Within rev-vdW-DF2, the reaction RhCp(CO)2* → RhCp(CO)* + CO* on Rh(111) precovered with 7.6 CO per nm² (surface cell area 1.57 nm²) is found to have a length of the breaking Rh-C bond in the transition state of 2.53 Å, an imaginary frequency of the transition state (magnitude, rigid slab) of 84 cm⁻¹, a q$_{ads}$(TS), net Bader charge of 0.34 e and a ΔZPE‡ (forward) of 0.00 eV.